Computed values

With r²SCAN+rVV10, we obtain for CaPdF6(01-12) [R-3] with a SiGe(110) [F-43m] overlayer a work per unit area to separate the interface into two free surfaces of 3.29 J/m², a shortest interatomic distance across the interface of 1.62 angstrom and an interface dipole barrier of -1.36 eV.
With r²SCAN+rVV10, we obtain for V2GaC(0001) [P63/mmc] with a Li(100) [Im-3m] overlayer a work per unit area to separate the interface into two free surfaces of 2.16 J/m², a shortest interatomic distance across the interface of 2.54 angstrom and a contact potential across the interface of -1.30 eV.